DFT results

- α-cristobalite SiO2(101) with 4.9 single silanols per nm², Cu atom (in CHCuO2; bonded to 2 O and C, and to 2 O of the surface) of the adsorbed product of the step O-Cu(hfac)* + HCOOH → O-Cu(O2CH)* + Hhfac (earlier: Cu(hfac)2 binds at O-H and loses hfac as Hhfac), coverage 0.61 per nm²: r2SCAN ΔSCF on r2SCAN+rVV10 geometries (remark: not checked against measurements; the product may have lower forms; about the mean of a spin-split line; less sure for a transition metal in a compound) initial-state part of the Cu 2p3/2 shift (relative to Cu bonded to 2 O and 2 C in gaseous Cu(hfac)(vtms)) 1.56 eV